DFT results

r²SCAN run on barium palladium arsenide (Ba₃Pd₄As₄) [Pmmm] finished: reflectance (450 nm) = 36 %, reflectance (550 nm) = 36 %, reflectance (633 nm) = 35 %, reflectance (650 nm) = 35 %
r²SCAN+U run on Ca₃LaCr₂Ti₂O₁₂ [P1] finished: elastic constant (C24) = 1.9 GPa, elastic constant (C25) = 2.3 GPa, elastic constant (C26) = 2.8 GPa, elastic constant (C34) = -0.8 GPa, elastic constant (C35) = -3.5 GPa, elastic constant (C36) = 4.3 GPa